Within r²SCAN+rVV10, K2CrS3 (space group C2/c) is found to have a dNN(Cr–S) of 2.17 Å and a dNN(K–S) of 3.11 Å.
Within r²SCAN shifted to the HSE06 gap, rhombohedral RhIn3Li4O8 (space group R-3m, #166) is found to have a direct absorption onset at α = 1 μm⁻¹ of 4.12 eV, a computed absorption onset energy minus bandgap of 0.43 eV, a direct absorption onset at α = 10 μm⁻¹ of 5.59 eV, a direct optical absorption coefficient α at λ = 589 nm of 0.00 per μm and an ideal PCE at 0.5 μm absorber thickness (direct transitions only) of 0.1 %.
Ag6GeO4(SeO4) (space group I41/amd) was studied in r²SCAN, where its EFG Vzz (Ge) equals 0.04 ×10²¹ V/m², its EFG Vzz (Se) equals 0.87 ×10²¹ V/m² and its EFG asymmetry parameter η at the Se site equals 0.00.
orthorhombic MnMgAc2S5 (space group Cmc2_1, #36) was studied in r²SCAN, where its avg. spin mag. moment per Mn (own + induced) equals 4.91 μ_B.